With r2SCAN+rVV10, we obtain for zinc telluride a rms displacement along one axis at 298 K (Zn) of 0.122 Å and a rms displacement along one axis at 298 K (Te) of 0.103 Å.

With DFT-r2SCAN, we obtain for Ga6Ti10N (P-31m) a rms displacement along one axis at 298 K (Ti) of 0.074 Å, a rms displacement along one axis at 298 K (Ga) of 0.079 Å and a rms displacement along one axis at 298 K (N) of 0.071 Å.

With DFT-r2SCAN, we obtain for phoenicochroite (basic lead chromate) a rms displacement along one axis at 298 K (Pb) of 0.129 Å, a rms displacement along one axis at 298 K (Cr) of 0.117 Å and a rms displacement along one axis at 298 K (O) of 0.161 Å.

With r2SCAN+rVV10, we obtain for Al2Ca2Se5 (P-3m1) a rms displacement along one axis at 298 K (Ca) of 0.104 Å, a rms displacement along one axis at 298 K (Al) of 0.104 Å and a rms displacement along one axis at 298 K (Se) of 0.104 Å.

With DFT-r2SCAN, we obtain for V4Y3LaO16 (C222) a rms displacement along one axis at 298 K (La) of 0.070 Å, a rms displacement along one axis at 298 K (Y) of 0.071 Å, a rms displacement along one axis at 298 K (V) of 0.068 Å and a rms displacement along one axis at 298 K (O) of 0.098 Å.

Calculations on Ti2NdLiO6 (Pmc21) with DFT-r2SCAN yield a rms displacement along one axis at 298 K (Li) of 0.125 Å, a rms displacement along one axis at 298 K (Nd) of 0.065 Å, a rms displacement along one axis at 298 K (Ti) of 0.063 Å and a rms displacement along one axis at 298 K (O) of 0.077 Å.

With r2SCAN+U, we obtain for V2PdNiO8 (P-3m1) a rms displacement along one axis at 298 K (Ni) of 0.076 Å, a rms displacement along one axis at 298 K (Pd) of 0.059 Å, a rms displacement along one axis at 298 K (V) of 0.066 Å and a rms displacement along one axis at 298 K (O) of 0.090 Å.

With r2SCAN+rVV10, we obtain for 1T-zirconium disulfide a rms displacement along one axis at 298 K (Zr) of 0.104 Å and a rms displacement along one axis at 298 K (S) of 0.098 Å.

With DFT-r2SCAN, we obtain for LuGaO3 (P63cm) a rms displacement along one axis at 298 K (Lu) of 0.059 Å, a rms displacement along one axis at 298 K (Ga) of 0.061 Å and a rms displacement along one axis at 298 K (O) of 0.069 Å.

With DFT-r2SCAN, we obtain for lithium titanyl arsenate (Pnma) a rms displacement along one axis at 298 K (Li) of 0.157 Å, a rms displacement along one axis at 298 K (Ti) of 0.069 Å, a rms displacement along one axis at 298 K (As) of 0.066 Å and a rms displacement along one axis at 298 K (O) of 0.096 Å.

With DFT-r2SCAN, we obtain for thallium indium disulfide-III a rms displacement along one axis at 298 K (Tl) of 0.167 Å, a rms displacement along one axis at 298 K (In) of 0.116 Å and a rms displacement along one axis at 298 K (S) of 0.120 Å.

With DFT-r2SCAN, we obtain for SrAlGeF (P4/nmm) a rms displacement along one axis at 298 K (Sr) of 0.097 Å, a rms displacement along one axis at 298 K (Al) of 0.094 Å, a rms displacement along one axis at 298 K (Ge) of 0.091 Å and a rms displacement along one axis at 298 K (F) of 0.104 Å.

Calculations on Ca5Ge3H (I4/mcm) with DFT-r2SCAN yield a rms displacement along one axis at 298 K (Ca) of 0.113 Å, a rms displacement along one axis at 298 K (Ge) of 0.098 Å and a rms displacement along one axis at 298 K (H) of 0.160 Å.

Calculations on CrGa2SbO8 (Cmmm) with r2SCAN+U yield a rms displacement along one axis at 298 K (Ga) of 0.063 Å, a rms displacement along one axis at 298 K (Cr) of 0.058 Å, a rms displacement along one axis at 298 K (Sb) of 0.054 Å and a rms displacement along one axis at 298 K (O) of 0.069 Å.

Calculations on Na3ScB2O6 (P21/c) with DFT-r2SCAN yield a rms displacement along one axis at 298 K (Na) of 0.130 Å, a rms displacement along one axis at 298 K (Sc) of 0.078 Å, a rms displacement along one axis at 298 K (B) of 0.081 Å and a rms displacement along one axis at 298 K (O) of 0.110 Å.

Calculations on GaAlB2O6 (R-3) with DFT-r2SCAN yield a rms displacement along one axis at 298 K (Ga) of 0.056 Å, a rms displacement along one axis at 298 K (Al) of 0.056 Å, a rms displacement along one axis at 298 K (B) of 0.059 Å and a rms displacement along one axis at 298 K (O) of 0.061 Å.

With DFT-r2SCAN, we obtain for Ga2Zr (Cmmm) a rms displacement along one axis at 298 K (Zr) of 0.066 Å and a rms displacement along one axis at 298 K (Ga) of 0.086 Å.

Calculations on CuZrF6·4H2O (P21/c) with r2SCAN+rVV10 yield a rms displacement along one axis at 298 K (Cu) of 0.117 Å, a rms displacement along one axis at 298 K (Zr) of 0.109 Å, a rms displacement along one axis at 298 K (O) of 0.148 Å, a rms displacement along one axis at 298 K (H) of 0.202 Å and a rms displacement along one axis at 298 K (F) of 0.167 Å.

Calculations on Al2GeS (I-42d) with DFT-r2SCAN yield a rms displacement along one axis at 298 K (Al) of 0.099 Å, a rms displacement along one axis at 298 K (Ge) of 0.094 Å and a rms displacement along one axis at 298 K (S) of 0.089 Å.

Calculations on trititanium pentoxide (C2/m) with r2SCAN+U yield a rms displacement along one axis at 298 K (Ti) of 0.064 Å and a rms displacement along one axis at 298 K (O) of 0.075 Å.

Calculations on Ba2Sb2O7 (Imma) with DFT-r2SCAN yield a rms displacement along one axis at 298 K (Ba) of 0.092 Å, a rms displacement along one axis at 298 K (Sb) of 0.055 Å and a rms displacement along one axis at 298 K (O) of 0.084 Å.

With DFT-r2SCAN, we obtain for SnCa3H2 (Cmcm) a rms displacement along one axis at 298 K (Ca) of 0.120 Å, a rms displacement along one axis at 298 K (Sn) of 0.110 Å and a rms displacement along one axis at 298 K (H) of 0.152 Å.

With r2SCAN+rVV10, we obtain for Ba4SeS3 (Cmmm) a rms displacement along one axis at 298 K (Ba) of 0.100 Å, a rms displacement along one axis at 298 K (Se) of 0.102 Å and a rms displacement along one axis at 298 K (S) of 0.106 Å.

Calculations on Au2Nb3 (I4/mmm) with DFT-r2SCAN yield a rms displacement along one axis at 298 K (Nb) of 0.064 Å and a rms displacement along one axis at 298 K (Au) of 0.076 Å.

Calculations on Cr2NaCs3O8 (P-3m1) with DFT-r2SCAN yield a rms displacement along one axis at 298 K (Cs) of 0.156 Å, a rms displacement along one axis at 298 K (Na) of 0.154 Å, a rms displacement along one axis at 298 K (Cr) of 0.123 Å and a rms displacement along one axis at 298 K (O) of 0.178 Å.

With DFT-r2SCAN, we obtain for C36 Fe2Sc (P63/mmc) a rms displacement along one axis at 298 K (Sc) of 0.073 Å and a rms displacement along one axis at 298 K (Fe) of 0.070 Å.

Calculations on ThOs4As12 (Im-3) with DFT-r2SCAN yield a rms displacement along one axis at 298 K (Th) of 0.115 Å, a rms displacement along one axis at 298 K (Os) of 0.050 Å and a rms displacement along one axis at 298 K (As) of 0.061 Å.

Calculations on PbSrGeO4 (P212121) with DFT-r2SCAN yield a rms displacement along one axis at 298 K (Sr) of 0.087 Å, a rms displacement along one axis at 298 K (Pb) of 0.100 Å, a rms displacement along one axis at 298 K (Ge) of 0.075 Å and a rms displacement along one axis at 298 K (O) of 0.107 Å.

With DFT-r2SCAN, we obtain for SrCaO2 (P4/mmm) a rms displacement along one axis at 298 K (Sr) of 0.069 Å, a rms displacement along one axis at 298 K (Ca) of 0.084 Å and a rms displacement along one axis at 298 K (O) of 0.091 Å.

Calculations on Sn3Ge (P-4m2) with DFT-r2SCAN yield a rms displacement along one axis at 298 K (Sn) of 0.110 Å and a rms displacement along one axis at 298 K (Ge) of 0.108 Å.

Calculations on ULiN2 (I41/amd) with DFT-r2SCAN yield a rms displacement along one axis at 298 K (Li) of 0.125 Å, a rms displacement along one axis at 298 K (U) of 0.055 Å and a rms displacement along one axis at 298 K (N) of 0.083 Å.

With r2SCAN+rVV10, we obtain for SnPtS4 (C2/m) a rms displacement along one axis at 298 K (Pt) of 0.069 Å, a rms displacement along one axis at 298 K (Sn) of 0.089 Å and a rms displacement along one axis at 298 K (S) of 0.085 Å.